Computed values

Formula, Space group, Method, Remark, Formation energy per atom [eV per atom]
Pt3ZnO6, Cmmm, DFT-PBEsol, -, -0.78
rhombohedral NaFe2BiO6, No. 146, OFR2, doubtful: it includes the strain energy of another functional's geometry, -1.35